Computed values

[r2SCAN on HSE06 geometries] 4H-CSi [P63mc], Al-for-Si substitution paired with a Mg-for-Si substitution (Al_Si–Mg_Si), 4H polytype, charge -1, spin 1, on the hexagonal site of Si and the quasi-cubic site of Si, about Cs symmetry, nucleus: C with 3 Si at 1.86 to 1.87 Å and 1 Mg at 2.15 Å, 3.55 Å from the atom with the most spin: spin-up minus spin-down electron count in the atom's Voronoi cell = 0.473 electrons
[HISS] Si-centred dangling bond with O₂Si back-bonds near the interface of SiO2 grown on Si(111), 1.4 Å into the amorphous SiO2 from interface 1, total charge 0, reaction: Si• + HF → Si-F + H (remark: one path at one site in one model; the released atom ends up bonded, not free; not checked against measurements): relative energy of the initial state (zero: separated neutral dangling bond and HF gas molecule) = -0.06 eV, energy at the top of the minimum-energy path relative to the unreacted neutral dangling bond and isolated HF = 0.18 eV
[r2SCAN] amorphous In-Ga oxide (In:Ga = 1:2), O atom (bonded to 1 In and 2 Ga; to 1 In and 3 Ga without the defect; 3.20 Å from the defect) at an O vacancy (charge +2; the missing O was bonded to 2 In and 1 Ga; nearest metals In at 2.1 Å, Ga at 2.2 Å, In at 2.5 Å, In at 2.9 Å and In at 3.1 Å) (remark: not checked against measurements; a learned potential made the glass; includes a lasting rearrangement of the glass; without the cell's charged background, about 0.2 eV higher per unit of positive charge; with the core hole its sign may differ): initial-state O 1s core-level binding energy shift relative to the O average in the defect-free film = -0.03 eV, O 1s binding energy shift in the initial-state approximation, relative to the same atom without the defect = -0.14 eV
[r2SCAN+rVV10//rev-vdW-DF2] the reaction Ru(cymene)(chd)* → Ru(cyclo[C(CH(CH2)(CH3))CHCHC(CH3)CHCH])(chd)* + H* on Ru(10-15) precovered with 11.8 H per nm², 1.69 nm² cell, chd: 1,3-cyclohexadiene, cymene: p-cymene (remark: the same calculation in rev-vdW-DF2 missed its lab check on clean surfaces' barriers; the barrier may be far too high, as the path may not begin at the reactant's lowest pose): energy of the activated complex relative to the reactant in the gas phase = -2.97 eV, ΔE_TS relative to the clean surface (gas-phase reference for both) = 2.78 eV
[r2SCAN with HSE06 band edges + a polaron self-interaction correction] Al7N8Sc [Cm], K-for-Al substitution (K_Al), an ordered alloy, on the 2a site with 4 N neighbours at a mean 1.91 Å (remark: a lower state may be missing): E_ZPL (electron capture, initial charge -1) = 2.88 eV, Franck–Condon relaxation energy on electron trapping by the -1 charge state = 0.77 eV, mean phonon energy of the q → q − 1 electron-capture transition with q = -1 = 74 meV, lower-bound Huang-Rhys factor for capture of an electron by the defect with charge -1 = 10.3, classical nonradiative multiphonon (NMP) barrier for electron capture in charge state -1 = 1.46 eV, emission FWHM at room temperature for electron capture in charge state -1 = 0.59 eV
[HISS] three-O-backbonded Si dangling bond plus CH3 near the interface between SiO2 and the polar faces of 4H-SiC, 4.6 Å into the amorphous SiO2 from interface 1, the Si face, (0001), of 4H-SiC against SiO2 (remark: one site in one model; shallow levels aren't counted; a lower structure may be missing): stable charge state across the 4H-SiC band gap = 0.00 e
[r2SCAN with HSE06 band edges] ferroelectric LiNbO3, Ag-for-Li substitution (Ag_Li) (remark: a charge may not be stable): E_ZPL (electron capture, initial charge +1) = 3.05 eV, Franck–Condon relaxation energy on electron trapping by the +1 charge state = 1.12 eV, mean phonon energy of the q → q − 1 electron-capture transition with q = +1 = 54 meV, lower-bound Huang-Rhys factor for capture of an electron by the defect with charge +1 = 20.6, classical nonradiative multiphonon (NMP) barrier for electron capture in charge state +1 = 0.84 eV, emission FWHM at room temperature for electron capture in charge state +1 = 0.66 eV
[r2SCAN] amorphous indium zinc oxide with an atomic In:Zn ratio of 1:3, Zn atom (neighbours O at 1.95, 1.95, 2.01 and 2.04 Å; nearest metal Zn at 2.78 Å; 2.17 Å from the defect) at interstitial H (charge +1; as a hydroxyl; nearest metals Zn at 2.2 Å, Zn at 2.3 Å, Zn at 2.5 Å, Zn at 2.7 Å and Zn at 2.7 Å) (remark: such values missed their lab check; a learned potential made the glass; the sign means little, as η is near 1): ⁶⁷Zn quadrupole coupling constant (C_Q) = 10.5 MHz, electric field gradient asymmetry parameter = 0.98
[HSE06-D3(BJ)//r2SCAN+rVV10] F/Ge(100)-(2×1) with F-Ge-Ge-F dimers, etch step (*Ge)2GeF2 + H2O(g) → (*Ge)GeF2(OH) + *GeH (H2O breaking the Ge-Ge back bond; once the site has reacted with 1 F2), 1.28 nm² cell (remark: r2SCAN+rVV10 missed its lab check on barriers): activation barrier relative to the adsorbed reactants = 1.59 eV, barrier height relative to the separated reactants = 0.93 eV, E_a,rev = 0.71 eV
[r2SCAN] amorphous indium zinc oxide with an atomic In:Zn ratio of 5:1, In atom (bonded to 5 O; to 6 O without the defect; 2.47 Å from the defect) at an O vacancy holding one H (charge +1; as H on metal; the missing O was bonded to 2 In and 1 Zn; nearest metals Zn at 1.9 Å, In at 2.2 Å, In at 2.5 Å, Zn at 3.2 Å and In at 3.2 Å) (remark: not checked against measurements; a learned potential made the glass; without the cell's charged background, about 0.2 eV higher per unit of positive charge; with the core hole its sign may differ): initial-state In 1s core-level binding energy shift relative to the In average in the defect-free film = 0.43 eV, In 1s binding energy shift in the initial-state approximation, relative to the same atom without the defect = 0.46 eV
[HSE06 on r2SCAN geometries] InN (space group P63mc) with 2.78% Sn occupancy of the In sites (8.9×10²⁰ Sn atoms per cm³), periodic array of neutral dopants, at the undoped r2SCAN lattice, no spin-orbit coupling (remark: not checked against measurements): VBM shift upon doping, with host-core alignment = -0.038 eV, Bloch spectral weight of the VB edge = 97 %, atom-projected weight of Sn at the valence band edge E_V = 0.2 %, change in CBM energy due to doping, with the host atom cores as reference = -0.149 eV, Bloch character retained by the conduction band edge = 99 %, projection of the CBM state onto Sn = 1.7 %
[binary-encounter-Bethe (BEB) theory on Hartree-Fock orbitals with an ωB97M-V threshold] gaseous Si(OMe)3(O2CH), name: (formato)trimethoxysilane (remark: this method missed its lab check): maximum total electron-impact ionization cross section = 18.7 Å²
[DD-PBE0 on HSE06 geometries] wurtzite GaN [P63mc], Ca on Ga's site next to interstitial F, charge -1, spin 1/2, about C1 symmetry, nucleus: Ga with 4 N at 1.95 to 2.04 Å and 1 F at 2.00 Å, 2.04 Å from the atom with the most spin: ⁶⁹Ga quadrupole coupling constant = 23.5 MHz, spin-up minus spin-down electron count in the atom's Voronoi cell = -0.005 electrons
[rev-vdW-DF2 on r2SCAN+rVV10 geometries] one Ta atom on free-standing pristine monolayer h-BN, at 2% biaxial tension (remark: the same calculation in r2SCAN+rVV10 missed its lab check): E_ads at the most favorable site, referenced to the isolated atom, positive for binding = 0.80 eV, saddle-point energy for permeation relative to the free atom = 2.63 eV
[r2SCAN] hexagonal La2O3 [P-3m1], Ge on La's site next to N on O's site, in its lowest form at each charge (remark: not checked against measurements): triple donor level (2+/3+) above E_v = 1.03 eV, pressure coefficient of the (+3/+2) transition level relative to the valence band maximum = -35 meV/GPa, pressure coefficient of the (+3/+2) transition level relative to the conduction band, as depth below the CBM = 37 meV/GPa
[B2GP-PLYP-D3(BJ)//ωB97X-D3(BJ)] the gas-phase dissociative ionization e⁻ + Co(NH2)(iPr-amd) → Co(iPr-amd) + NH2⁺ + 2 e⁻, iPr-amd: N,N'-diisopropylacetamidinato (remark: not checked against measurements; spin-contaminated; an electronic state is unsure): thermochemical threshold E_th(0 K) = 15.10 eV
[r2SCAN+rVV10] one Ca adatom on defective free-standing monolayer 1T-PtSe2 (one Pt vacancy), where it lands from above (remark: the atom pulls one of the sheet's from its place): net Bader charge of Ca = 1.46 e, Hirshfeld moment on Ca = 0.00 Bohr magnetons, total magnetisation = 0.0 Bohr magnetons, minimum Ca–Se distance = 2.78 Å
[r2SCAN+rVV10] MgF2(110), reaction Mg* + F* + H(Me2amd)(g) → Mg(Me2amd)* + HF(g) (Me2amd = N,N'-dimethylacetamidinate) at a top Mg atom (originally bonded to 5 F), 1.58 nm² cell (remark: not checked against measurements): reaction energy of ligand uptake = 0.41 eV
[rev-vdW-DF2//r2SCAN+rVV10] adsorbate-free α-Al2O3(0001), etch step SF6(g) → 3 F (each on 1 Al) + SF3 (near the surface, with no covalent bond to it), where the SF3 is held as a cation (SF6 breaking its S-F bond), 1.37 nm² cell (remark: not checked against measurements): reactant adsorption energy before reaction (negative means binding) = -0.31 eV, product energy with respect to the separated reactants = -3.19 eV
[optB88-vdW//rev-vdW-DF2] SiH4 on Si-precovered (13.7 nm⁻²), Si-terminated NbSi2(10-12), 1.53 nm² cell (remark: the same calculation in rev-vdW-DF2 missed its lab check on clean surfaces; an adsorbed state may be short-lived; the layer has a lower arrangement that the search missed; it binds differently on the clean surface): weakening of adsorption relative to the clean surface (positive if weaker) = 0.34 eV
[r2SCAN+rVV10] a rearranged form of bare monoclinic ZrO2(001), after adsorbing 11.2 HBr per nm², 1.07 nm² cell (remark: a rebuilt layer, which a real surface needn't reach; from a provisional projection): ⟨ICOHP⟩ of intact O–Zr back bonds, before modification, surface O sites taking up 1 added H = -5.95 eV, final-state average ICOHP of the unbroken back bonds to Zr of surface O atoms having 1 added H neighbours = -4.20 eV
[harmonic transition-state theory on optB88-vdW//rev-vdW-DF2] the reaction AlH3Cl* → AlH3* + Cl* on Al/Ru-terminated RuAl(110) (remark: the same calculation in rev-vdW-DF2 missed its lab check on barriers; the saddle is mainly another motion than the bond's breaking): log10 of the forward rate constant in s⁻¹ at 200 °C = 11.9, log10 of the forward rate constant in s⁻¹ at 300 °C = 12.0, log10 of the forward rate constant in s⁻¹ at 400 °C = 12.1, base-10 logarithm of the per-site reverse rate constant in s⁻¹ at 300 °C and unit coverages = 8.9
[RPBE//rev-vdW-DF2] the reaction SiFN(CH3)2* → SiN(CH3)2* + F* on Si-terminated ZrSi2(021) (axes c < a < b) (remark: the barrier may be too low, as DFT didn't follow the whole path): E_a from the adsorbed reactant = 0.46 eV
[r2SCAN+rVV10] otherwise H-covered Si(110), reaction Cl* + H* → HCl(g) (recombinative desorption) at two top atoms that face each other across a trough (Si-Cl and Si-H), 1.25 nm² cell (remark: not checked against measurements): ΔE_rxn (separated products) = 3.12 eV, reaction energy to the adsorbed products, before desorption = 2.89 eV, E_des (product) = 0.22 eV
[HSE06] HfO2/SiO2 dielectric stack on the (001) surface of Si0.5Ge0.5 constrained in plane to the Si lattice constant, O atom (bonded to 4 Hf at 2.11 to 2.33 Å; 1.9 Å into the amorphous HfO2 from the SiO2/HfO2 interface nearest the channel's upper face) in a stack (remark: one small model of the interface; the alloy is an ordered stand-in): ground-state IAO charge of O = -0.81 e
[PBEsol (partly with r2SCAN force constants) + T-matrix and Boltzmann transport] β-Ga2O3, Mn-for-Ga substitution (Mn_Ga), octahedral Ga site, charge +1, 3 unpaired electrons, no free-carrier scattering, 1e20 defects/cm³, axes b < c < a (remark: the same calculation in r2SCAN missed its lab check on dopants that give free carriers; the defect's scattering is probably a little low; leaves out scattering by the defect's spin or reorientation): κ_L along a at room temperature = 12.2 W/(m·K), κ_L along b at room temperature = 20.2 W/(m·K), κ_ph (⊥ ab, T = 300 K) = 16.0 W/(m·K)
[PBEsol on rescaled r2SCAN geometries (VASP)] CdSe [P63mc], I substituting for Se at the I2 intrinsic stacking fault on (0001), charge +1, relative to its site in the bulk on the polar fault's lower-energy side (remark: not checked against measurements; uncertain by about 0.01 eV from the potential step across the fault): relative defect energy ΔE at a cubic (k) site 0.4 Å from the fault mid-plane towards the anion-polar face = 0.019 eV, site energy at 3.1 Å from the fault center toward the cation face (cubic stacking) = 0.044 eV, site energy E_site in hexagonal (ABA) stacking at a distance of 4.0 Å from the central plane of the fault in the anion-face direction = 0.004 eV
[HSE06] InAlP2 [P-4m2], Na on Al's site: d_min(Na–P), q = -1 = 2.64 Å, distance of the Na atom from the lattice site, charge -1 = 0.23 Å, d_min(Na–P), q = -2 = 2.62 Å, distance of the Na atom from the lattice site, charge -2 = 0.02 Å
[r2SCAN] β-N4Si3, Hf-for-Si substitution paired with a Hf-for-Si substitution (Hf_Si–Hf_Si), charge 0: Bader charge of one N atom 3.2 Å from the defect center = -2.12 e, Bader charge of one N atom 3.3 Å from the defect center = -2.12 e, Bader charge of one Si atom 3.8 Å from the defect center = 3.09 e, Bader charge of one Si atom 3.9 Å from the defect center = 3.09 e, average partial charge from Bader analysis of 2 silicon atoms 4.1 Å away from the defect center = 3.08 e, Bader charge of one N atom 4.1 Å from the defect center = -2.31 e
[PBE0-D3(BJ)//ωB97X-D3(BJ)] gas-phase Co(acac)2 + Cl -> Co(CH3C(O)CHC(CH2)O)(acac) + HCl, acac: acetylacetonate (remark: the same calculation in ωB97M-V missed its lab check on activation energies): activation enthalpy at 298 K (from separated reactants, quintet path) = -37.5 kJ/mol
[r2SCAN] zinc blende Zn0.67Mg0.33O doped with Al on 8.33% of cation sites, charge-compensated by cation vacancies on 4.17% of cation sites, stress-free, one quasi-random Zn26Mg16Al4O48 cell (remark: not checked against measurements): unit-cell edge length a = 4.534 Å
[rev-vdW-DF2] unmodified nickel (111), ordered monolayer of the alcohol C10H5F17O (R-OH → RO* + ½ H2, R = 1H,1H,2H,2H-perfluorodecyl), 2.75 molecules per nm², 1 per cell (remark: not checked against measurements): per-molecule reaction energy ΔE_r (from the uncoated surface and gaseous reactant, ΔE_r < 0 favorable) = -1.21 eV, area-normalised energy of reaction between the uncoated substrate and the vapour (negative when exothermic) = -3.3 eV/nm², work function of the bare surface = 5.36 eV